Calculated properties

Q: What does harmonic transition-state theory on optB88-vdW//rev-vdW-DF2 give for AlCl2* + CuI* → AlCl2I* + Cu* on θ-CuAl2(001) (Al termination) (remark: the same calculation in rev-vdW-DF2 missed its lab check on barriers; the surface itself rearranges; the saddle is only one stage's, and another may be higher; DFT didn't follow the whole path)?
A: The log10 of the backward rate constant in s⁻¹ (300 °C, per site at unit coverages) is 9.0.

Q: What does DFT (PBEsol) give for polar orthorhombic (Pca21) ZrO2 with Si on 6.25% of the cation sites ((111) film at +1% biaxial strain, one quasi-random Zr30Si2O64 cell, uniform polarization reversal with the polar and spacer layers swapping roles) (remark: the same calculation in r2SCAN+rVV10 missed its lab check; the polar phase is strongly distorted; real films switch at far lower fields)?
A: The intrinsic coercive field from the path's steepest slope (forward) is 7.0 MV/cm and the intrinsic coercive field from the path's steepest slope (backward) is 17.5 MV/cm.

Task: estimate the harmonic transition-state theory on r²SCAN+rVV10//rev-vdW-DF2 result for SiI2CH2CHCH2(ads) → CH2CHCH2(ads) + SiI2(ads) on RhSi(011) with Si termination, MnP structure type, axes b < a < c (remark: the same calculation in rev-vdW-DF2 missed its lab check on barriers; the barrier may be far too high, as the path may not begin at the reactant's lowest pose).
Answer: log10 of the forward rate constant in s⁻¹ (200 °C) 5.8, log10 of the forward rate constant in s⁻¹ (300 °C) 7.3, log10 of the forward rate constant in s⁻¹ (400 °C) 8.3 and log10 of the backward rate constant in s⁻¹ (300 °C, per site at unit coverages) 5.3

Task: estimate the DFT (r2SCAN) result for an O atom (bonded to 2 In and 2 Ga; 3.97 Å from the defect) at an O vacancy holding one H (charge -1; as H on metal; the missing O was bonded to 3 In and 1 Zn; nearest metals Zn at 1.6 Å, In at 1.9 Å, In at 2.4 Å, In at 2.4 Å and Ga at 3.5 Å) in amorphous InGaZnO4 (remark: such values missed their lab check; a learned potential made the glass; metals trap two of the electrons, and in HSE06 such forms are almost never as stable as charge +1).
Answer: quadrupole coupling C_Q of ¹⁷O -1.57 MHz and field-gradient asymmetry η 0.65

Q: What does r²SCAN with semicore states give for an In atom (bonded to 5 O at 2.11 to 2.30 Å) in a-In–Ga–Zn–O with cation ratio In:Ga:Zn = 2:2:1 (defect-free, quenched sample 8) (remark: such values missed their lab check, which had only other elements; a learned potential made the glass)?
A: The quadrupole coupling C_Q of ¹¹⁵In is 290 MHz.

Task: estimate the rev-vdW-DF2 on r²SCAN+rVV10 geometries result for one Mg atom on free-standing monolayer GaSe with one Se vacancy in the upper face (remark: not checked against measurements; a trap on the path costs more to leave; from below, a trap on the path costs more to leave; leaving the opening costs more).
Answer: barrier to pass through the sheet from where it lands (from above) 0.62 eV and barrier to pass through the sheet from where it lands (from below) 0.47 eV

Q: What does DFT (r2SCAN) give for interstitial H near the interface of HfO2/SiO2 on Si0.75Ge0.25(001) strained to Si (1.6 Å into the amorphous SiO2 from interface 4, the lower (001) face of Si0.75Ge0.25 against SiO2, bonded to 1 O at charge +1, bonded to 1 Si at charge -1, Fermi level at the VBM of Si0.75Ge0.25, against H2 molecules) (remark: one site in one model; not checked against measurements)?
A: The formation energy (charge +1) is 1.19 eV.

Q: What does rev-vdW-DF2 give for H* on Mo(110) with 2.9 pre-adsorbed (CH3)3CN* per nm² (1.75 nm² cell)?
A: The shortest bond from adsorbate H to surface Mo is 1.93 Å.